First-principles data

Formula  Symmetry  Case  Method  Remark  Result
tetragonal germanium(IV) oxide  -  nickel substituting for germanium (Ni_Ge), charge -1, spin 1/2, about D2h symmetry, nucleus: Ge with 6 O at 1.85 to 1.92 Å, 2.84 Å from the atom with the most spin, mean of 2 alike  HSE06  -  quadrupole coupling eQVzz/h of ⁷³Ge -21.5 MHz; field-gradient asymmetry η 0.86; net spin on the atom (in its Voronoi cell) 0.000 electrons
alpha-Al2O3  R-3c  Ge on Al's site next to Si on Al's site, charge -1, spin 1/2, about C3 symmetry, nucleus: Ge with 3 O at 2.04 Å, part of the defect and with the most spin  HSE06  this charge is never the stable one  quadrupole coupling eQVzz/h of ⁷³Ge 155 MHz; field-gradient asymmetry η 0.00; net spin on the atom (in its Voronoi cell) 0.558 electrons; net s spin on the atom (in its PAW sphere) 0.004 electrons; net p spin on the atom (in its PAW sphere) 0.398 electrons; net d spin on the atom (in its PAW sphere) 0.004 electrons